Calculated properties

We ran HSE06 (relaxed in HSE06) + transition-state theory with r²SCAN prefactors on O interstitial defect in a low-density amorphous InGaZnO4 network (5.53 g cm⁻³) (per-site values, averaged) (remark: a learned potential made the glass; not checked against measurements; it may sooner change its charge at some sites; a lower hop is often missed) and found that its log10 of the excess O²⁻ hopping rate in s⁻¹ over the lowest barrier, charge state -2, at 100 °C is -0.7, its log10 of the excess O²⁻ hopping rate in s⁻¹ over the lowest barrier, charge state -2, at 250 °C is 3.2 and its log10 of the excess O²⁻ hopping rate in s⁻¹ over the lowest barrier, charge state -2, at 400 °C is 5.3. When polar orthorhombic (Pca21) ZrO2 with Zn on 6.25% of the cation sites and Mo on 6.25% of the cation sites (stress-free, one Zr28Zn2Mo2O64 SQS, monodomain, 1 = long axis, 3 = polarization direction with fluorite as the nonpolar reference) is calculated with LDA (remark: not checked against measurements), the stiffness matrix element C11 is 356 GPa, the stiffness matrix element C22 is 364 GPa, the stiffness matrix element C33 is 355 GPa, the stiffness matrix element C23 is 127 GPa, the stiffness matrix element C13 is 114 GPa and the stiffness matrix element C12 is 146 GPa. When the band of the antisymmetric C-H stretch of CH3 bonded to C (4 modes per cell) at the reacting site after the step ZnEt2 → ZnEt* + Et* on pristine Ir(111) (1.0 nm² supercell) is calculated with r²SCAN+rVV10 (remark: such values missed their lab check in r2SCAN+rVV10; noisy force constants; the product may have lower forms), the intensity-weighted harmonic frequency ΣI_iω_i/ΣI_i is 3033 cm⁻¹, the band position with Morse anharmonic correction is 2901 cm⁻¹ and the harmonic frequency ω of the deuterated analog (D for H) is 2243 cm⁻¹. When gaseous GeH2(py) (name: dihydrido(pyridine)germanium) is calculated with binary-encounter-Bethe (BEB) theory on G0W0 levels//ωB97X-D3(BJ) (remark: this method missed its lab check), the maximum of the total ionization cross section σ_ion(E) for electron collisions is 18.3 Å². When a C atom (in C4H11GaN2; bonded to 3 H and N; one of 3 alike) of the adsorbed product of the step O-Ga(NMe2)2* + H → O-Ga(NMe2)(NMeCH2)* + H2 (earlier: Ga(NMe2)3 monomer binds at O-H and loses NMe2 as HNMe2) on OH-terminated α-cristobalite SiO2(101) bearing 4.9 single Si–OH groups per square nanometer (coverage 0.61 × 10¹⁴ cm⁻²) is calculated with r²SCAN on r²SCAN+rVV10 geometries (remark: the product may have lower forms), the net Bader charge of the carbon atom in the ground state is 0.34 e, the QTAIM charge of C in the presence of the core hole, including the hole's charge is -0.78 e, the extra electrons in the adsorbate's Bader volumes with the core hole relative to the ground state (overestimate of charge transfer) is 0.12 and the spread of the C 1s initial-state shifts across like atoms (highest minus lowest) is 0.20 eV. When Ga-N bond breaking by HCl(aq) in GaN modeled as a Ga(OH)2(H2O)-NHGa(OH)2(H2O) cluster (with 3 extra waters treated explicitly, 1 mol L⁻¹ preassembled etchant, metal first coordinates the incoming group) is calculated with r²SCAN-D4/SMD//B3LYP-D4 (remark: this method missed its lab check; includes the metal's uptake of water; the metal may hold too few waters; forms with a further bridge, which can be much lower, were left out), the free energy of the pre-reaction complex with respect to the isolated reactants at 25 °C is -35.2 kJ mol⁻¹. We ran rev-vdW-DF2 on an ordered monolayer of the carboxylic acid C12H22O2 (R-COOH → RCOO* + ½ H2, R = undec-10-enyl) on adsorbate-free NiAl(110) (remark: not checked against measurements; a small difference, which magnifies errors) and found that its ΔE_rxn per additional molecule for a coverage change from 3.46 to 4.33 nm⁻² (exothermic if negative) is -2.7 eV. We ran optB88-vdW//rev-vdW-DF2 on the elementary step acac* + CH3CH2OH* -> Hacac* + CH3CH2O* on the Pt(111) surface (Hacac: acetylacetone (enol), acac: acetylacetonate) (remark: not checked against measurements) and found that its surface reaction energy ΔE, each adsorbate in its own cell is 0.21 eV. When a 4-atom Nb cluster on Mo(110) (lowest flat-lying form) is calculated with r²SCAN+rVV10, the shortest Nb-Nb internuclear distance in the cluster is 2.74 Å, the shortest adsorbate–Mo(surface) distance is 2.53 Å, the Q_Bader of the cluster is 0.79 e, the net spin magnetization of the cluster by Hirshfeld partitioning is 0.0 Bohr magnetons and the adhesion energy relative to the free cluster frozen in its supported geometry (positive = bound) is 17.57 eV. When the reaction of [Hf(OH)6]²⁻ with C2H5NO2 in water to give [Hf(C2H3NO2)(OH)4]²⁻ plus 2 H2O (ligand, in any protonation state: acetohydroxamate) is calculated with ωB97M-V/C-PCM//B3LYP-D4 with no outer waters (remark: not checked against measurements, and ωB97M-V/SMD's mean absolute error on binding constants is 9.3 log units), the decimal logarithm of the equilibrium constant K at 25 °C is 7.5. When the complex formed by a B substitutional on Al and a Zr substitutional on Al in AlN (charge 0, spin 1/2, about C1 symmetry, nucleus: N with 3 Al at 1.86 to 1.87 Å and 1 Zr at 2.11 Å, 2.11 Å from the atom with the most spin) is calculated with PBEsol on HSE06 geometries, the isotropic hyperfine parameter A_iso of ¹⁴N is -1.55 MHz, the ¹⁴N dipolar HFCC A_dip (A∥ = A_iso + 2A_dip) is 1.63 MHz, the ¹⁴N nuclear quadrupole coupling constant is -0.58 MHz and the spin density integrated over the atom's Voronoi cell is 0.043 electrons. We ran HISS on interstitial hydrogen close to the interface of a-SiO2 on 1L MoS2 (depth 0.4 Å in 1L-MoS2 (from interface 2), 1 O neighbours at q = +1, 1 S neighbours at q = -1) (remark: one site in one model; its depth differs with its charge; the same calculation in HSE06 missed its lab check) and found that its ε(+1/0) − E_VBM (monolayer MoS2) is 1.56 eV. When Ca on Al's site next to Zr on Al's site in alpha-Al2O3 [R-3c] (charge -1, spin 1/2, about C3 symmetry, nucleus: Zr with 6 O at 2.07 to 2.14 Å, part of the defect and with the most spin) is calculated with r²SCAN on HSE06 geometries, the spin density integrated over the atom's Voronoi cell is 0.654 electrons. We ran ωB97M-V//r²SCAN+rVV10 on the ligand transfer F* + AlCl(CH3)2 → CH3* + AlFCl(CH3), which hands CH3 to a top In atom (originally bonded to 6 F) on (01-12)-oriented InF3 surface (surface unit cell of 1.17 nm²) (remark: r2SCAN+rVV10 missed its lab check on barriers; a more strongly bound state lies off this path) and found that its Ea,overall (largest rise from any state to a later one, incl. desorption) is 1.78 eV. When the gas-phase dissociation Hf(iPr)(NMe2)3 → Hf(NMe2)3 + iPr is calculated with B2GP-PLYP-D3(BJ)//ωB97X-D3(BJ) (remark: not checked against measurements), the bond dissociation energy D_0 is 3.08 eV. When SiH3N(CH3)2* dissociation into SiH2N(CH3)2* and H* on Si-terminated C54 TiSi2(111) with 8.8 Si adatoms per nm² (1.36 nm² surface supercell) is calculated with harmonic transition-state theory on r²SCAN+rVV10//rev-vdW-DF2 (remark: the same calculation in rev-vdW-DF2 missed its lab check on clean surfaces' barriers), the lg(k_fwd/s⁻¹) at 200 °C is 5.3, the lg(k_fwd/s⁻¹) at 300 °C is 6.4, the lg(k_fwd/s⁻¹) at 400 °C is 7.2, the log10 of the reverse rate constant in s⁻¹ at 300 °C, per site at unit coverages is 2.6 and the log10 of the reaction probability per incident gas molecule at 300 °C is -3.4. When a Ga atom (bonded to 4 O at 1.79 to 1.90 Å) in amorphous gallium zinc oxide with an atomic Ga:Zn ratio of 1:5 (defect-free quenched configuration #4) is calculated with r²SCAN with semicore states (remark: such values missed their lab check; a learned potential made the glass), the nuclear quadrupole coupling constant C_Q of ⁷¹Ga is -21.0 MHz. We ran HISS on a Ga vacancy near the interface between HfO2 and GaN(0001) (0.9 Å into the GaN from interface 1, the Ga face, (0001), of GaN against HfO2, at a site bonded to 3 N + 1 O, Fermi level at the VBM of GaN, against α-Ga) (remark: one site in one model; includes a wider rearrangement of the stack; a hybrid's energy for a metal is a doubtful reference; not checked against measurements) and found that its defect formation energy E_f for q = 0 is 7.25 eV. We ran LAK on r²SCAN geometries on bulk AlAs (F-43m) in which 3.12% of the aluminum sites are occupied by tin (impurity density 6.8×10²⁰ cm⁻³) (periodic neutral impurities, r2SCAN lattice of the undoped host, spin-orbit coupling neglected) (remark: not checked against measurements; its carriers are neither clearly free nor bound) and found that its Sn-projected weight of the conduction-band edge is 5.5 % and its spin splitting at the bottom of the conduction band (E_minority − E_majority) is 0.011 eV. We ran r²SCAN+rVV10 on rev-vdW-DF2 geometries on an ordered monolayer of the carboxylic acid C7H5F9O2 (R-COOH → RCOO* + H*, R = 1H,1H,2H,2H-perfluorohexyl, H* on a surface anion) on pristine m-HfO2(-111) (grafting density 3.44 molecules/nm², 3 per simulation cell) (remark: not checked against measurements) and found that its average reaction energy per adsorbate (uncoated surface and gas as reference, negative = favourable) is -3.04 eV. We ran LDA on a (001) superlattice of perovskite BaTiO3 and BaZrO3 (3 and 1 cation planes in turn, stress-free, space group Pmc21, pseudocubic axes a ≤ b, single domain at 0 K and fixed strain) (remark: the same calculation in r2SCAN+rVV10 missed its lab check; the cell is polar, so this may be a frozen ferroelectric's response) and found that its smallest principal component of the static permittivity tensor is 29.1, its second-largest principal static dielectric constant is 41.5 and its ε_static (largest eigenvalue) is 97.2. When a surface Si atom (bonded to 3 N, and to O of the adsorbate; 0.3 Å below the adsorbate-free surface's top heavy atom; one of 3 alike) beside intact adsorbed W(CO)6 on β-Si3N4 (0001) surface without adsorbates (coverage 0.67 × 10¹⁴ cm⁻²) is calculated with r²SCAN+rVV10 (remark: the surface is metastable, as it has a lower form), the length of the shortest silicon–nitrogen bond is 1.72 Å, the largest bond length d(Si–N) is 1.76 Å and the Si(surface)-O(adsorbate) bond distance is 1.63 Å. We ran ωB97M-V/SMD//B3LYP-D4 with no outer waters on [Zn(C3H4N2)2(OH)(H2O)2]⁺(aq) (trigonal bipyramidal, singlet, ligand bound by 2 ring N, protonated at ring N ×2; ligand, in any protonation state: pyrazole) and found that its IAO-derived charge on the zinc atom is 1.53 e, its mean intrinsic atomic orbital charge per pyrazole ligand is 0.09 e, its IAO charge on the hydroxide ligand is -0.83 e, its mean IAO charge of the aqua ligands is 0.06 e and its intrinsic atomic orbital (IAO) charge of the most positive hydrogen is 0.430 e. When Si-N bond breaking by H3PO4(aq) in SiCN modeled as a SiF3-N(CH3)SiH3 cluster (3 added explicit waters, c(etchant) = 1 mol/L, along the associative path) is calculated with ωB97M-V/SMD//B3LYP-D4 (remark: this method missed its lab check; no saddle was found, so a constrained structure stands in for it), the free energy of the fourth transition state (Si–N bond breaking with hydrogen transfer) with respect to the isolated reactants at 25 °C is 12.2 kJ mol⁻¹.